Simulation summary

alpha-Al2O3, Cl–O complex (Cl_{O}–O_{i}), charge 0, spin 1/2, about C1 symmetry, nucleus: Al with 7 O at 1.86 to 2.17 Å, 1.86 Å from the atom with the most spin by hybrid DFT (HSE06) (remark: this charge is never the stable one; the isotropic part lacks core polarization) -> a_iso(²⁷Al) -32.8 MHz, ²⁷Al anisotropic hyperfine constant b (A∥ = a + 2b) 0.80 MHz
wurtzite AlN [P63mc], Li atom occupying an Al lattice site (LiAl), charge +1, spin 3/2, about C3v symmetry, nucleus: Al with 4 N at 1.87 to 1.92 Å, 1.92 Å from the atom with the most spin, mean of 3 alike by DD-PBE0 on HSE06 geometries (remark: the isotropic part lacks core polarization) -> a_iso(²⁷Al) -8.02 MHz, ²⁷Al anisotropic hyperfine constant b (A∥ = a + 2b) 0.65 MHz